crystal & space group & functional & result \\
\hline
brucite Mg(OH)$_2$ & #164 & r²SCAN+rVV10 & oxygen 2p occupation number per atom 5.3; centroid of the occupied O 2p PDOS (E$_{VBM}$ = 0) -2.24 eV; hydrogen 1s occupation number per atom 0.3; centroid of the occupied H 1s PDOS (E$_{VBM}$ = 0) -5.19 eV \\
monoclinic La$_2$RhZn intermetallic & #11 & r2SCAN meta-GGA & lanthanum 5d occupation number per atom 2.3; normalized first moment of the occupied La 5d projected density of states about E$_F$ -1.76 eV; lanthanum 4f occupation number per atom 0.2; normalized first moment of the occupied La 4f projected density of states about E$_F$ -1.67 eV; rhodium 4d occupation number per atom 8.4; normalized first moment of the occupied Rh 4d projected density of states about E$_F$ -2.47 eV \\
cubic rubidium magnesium tin fluoride Rb$_2$MgSnF$_6$ & #225 & r2SCAN meta-GGA & fluorine 2p occupation number per atom 5.8; centroid of the occupied F 2p PDOS (E$_{VBM}$ = 0) -3.80 eV \\
Fe2Al3Si & Fd-3m & r2SCAN meta-GGA & iron 3d occupation number per atom 7.1; normalized first moment of the occupied Fe 3d projected density of states about E$_F$ -2.16 eV; aluminum 3p occupation number per atom 2.2; normalized first moment of the occupied Al 3p projected density of states about E$_F$ -4.66 eV; silicon 3p occupation number per atom 2.9; normalized first moment of the occupied Si 3p projected density of states about E$_F$ -5.14 eV \\
tetragonal Ba$_2$Nd$_2$Cu$_2$Ti$_2$O$_{11}$ & #123 & r²SCAN+U & titanium 3d occupation number per atom 1.9; centroid of the occupied Ti 3d PDOS (E$_{VBM}$ = 0) -3.71 eV; oxygen 2p occupation number per atom 5.1; centroid of the occupied O 2p PDOS (E$_{VBM}$ = 0) -2.55 eV \\
monoclinic scandium titanium nickel silicide ScTiNiSi$_2$ & #12 & r2SCAN meta-GGA & silicon 3p occupation number per atom 3.2; normalized first moment of the occupied Si 3p projected density of states about E$_F$ -3.41 eV \\
orthorhombic barium palladium germanide BaPd$_3$Ge & #74 & r2SCAN meta-GGA & germanium 4p occupation number per atom 3.1; normalized first moment of the occupied Ge 4p projected density of states about E$_F$ -3.19 eV \\
monoclinic sodium cerium actinium selenide Na$_2$CeAcSe$_4$ & #10 & r²SCAN+rVV10 & cerium 5d occupation number per atom 1.7; cerium 4f occupation number per atom 1.2; centroid of the occupied Ce 4f PDOS (E$_{VBM}$ = 0) -0.22 eV; actinium 6d occupation number per atom 1.8; actinium 5f occupation number per atom 0.4; centroid of the occupied Ac 5f PDOS (E$_{VBM}$ = 0) -2.32 eV \\